Q: What does r2SCAN+rVV10 give for Na3PS4 [I-43m]?
A: The modulus of rigidity (G) is 7 GPa and the Young's modulus is 18 GPa.

Task: estimate the DFT (r2SCAN) result for CrH8Li6 [Fm-3m, cubic].
Answer: largest local moment 2.62 μ_B, magnetization 0.35 T, absolute DOS spin polarization at E_F 100 % and energy gain of the FM state over the most stable alternative spin configuration 39 meV per magnetic atom

Q: What does r2SCAN+rVV10 give for AgSn3Te4 [Pm-3m, cubic]?
A: The formation energy is -0.20 eV atom⁻¹.

Q: What does DFT (r2SCAN) give for the Mg3Ru2 (210) surface [P4132, cubic]?
A: The work function φ is 3.62 eV.